r2SCAN+rVV10 predicts that rhombohedral Tl3PbU3Se8 (R-3m, rhombohedral) has a calculated energy gap for the semiconducting spin direction of 2.20 eV.
r2SCAN+rVV10 predicts that LiPu2Cl6 (P21/c) has a calculated energy gap for the semiconducting spin direction of 5.92 eV.